Calculated properties

According to GGA-PBEsol, MgZnO2 in #160 (ε_biax = +1.6% in the (0001) plane) (remark: without LO-TO splitting) has an ω_max(Γ) of 598 cm^-1.
At the r²SCAN level, a two-dimensional structure of Cd2AsBr (remark: doubtful) shows a valence band maximum below the vacuum level of 4.58 eV.
According to r²SCAN, Al2AsSb in #115 (fixed Ga2AsSb cell) has an isotropic shear modulus μ (Hill approximation) of 38.08 GPa, a modulus of elasticity (Hill average) of 96.21 GPa, an elastic constant C11 of 126.0 GPa, an elastic constant C12 of 27.19 GPa and an elastic constant C13 of 50.40 GPa.
According to LDA (VWN), cubic lithium bismuthide (uniaxial strain ∥ [111]: -2.25%, transverse dimensions constant) has a directional harmonic mean hole mass ⟨1/m_h*⟩⁻¹ of 0.188 m0.
At the GGA-PBE level, MgCr4Se8 in #160 (fixed MgCr4S8 cell) shows a magnetization M of 0.78 μB per atom.
At the GGA-PBE level, TiTaSi2 in #25 shows a density of electronic states g(E) within roughly 0.2 eV on either side of the Fermi level of 0.550 states/eV per atom.
According to PET-OMat-S (machine-learned potential), Co3Ge2Se2 in R-3m has a softest optical mode frequency at q = 0 (negative if unstable) of -76.75 cm^-1.
According to r²SCAN, BHfN2Cl in #119 has a volume per atom of 13.5 Å³ per atom.
In the lab, AuSn (δ, P63/mmc) shows a Young's modulus of 87 GPa (bulk specimen, nanoindentation). At the GGA-PBE level, AuSn in #221 shows a density of electronic states g(E) within roughly 0.2 eV on either side of the Fermi level of 0.435 states/eV per atom, an average Fermi velocity of 12.39 10⁵ m/s, an isotropic shear modulus μ (Hill approximation) of 6.16 GPa, a modulus of elasticity (Hill average) of 17.99 GPa and an energy relative to the P63/mmc phase of 143.1 meV/atom.
At the rigid-ion Morse (force field) level, SnSi3O8 in #5 shows a volume per atom of 14.8 Å³ per atom.
According to GGA-PBE, Ti3Si3N8 in #174 has an electron band mass of 1.22 m0.
At the r²SCAN level, ZrAlC2 in #123 shows an incompressibility of 197 GPa.